Computed values

| Compound | Symmetry | Case | measured | Theory | Remark | Result |
|---|---|---|---|---|---|---|
| Zn2MgSe3 | P3m1 | - | - | DFT-PBE | - | energy of formation -0.88 eV per atom |
| AlSb | F-43m | +4.5% biaxial strain in the (111) plane | unstrained AlSb (F-43m): static permittivity = 11 (300 K) | DFT-PBEsol | doubtful | static permittivity 15.0 |
| HfGeO4 | Cmmm | - | - | DFT-PBE | - | lowest optical phonon at the zone centre (negative if imaginary) 138.1 cm⁻¹; mean electronic relative permittivity 4.711; long-wavelength refractive index (mean over directions) 2.171 |
| NiCo4Rh | Cm | ε_biax = +2% in the (001) plane | - | DFT-PBE | - | lattice constant a 9.464 Å; lattice constant b 2.622 Å; lattice constant c 5.901 Å; density 9.342 g/cm³; mean distance to the nearest neighbour 2.474 Å; shortest distance from Ni to its first shell of neighbours 2.443 Å |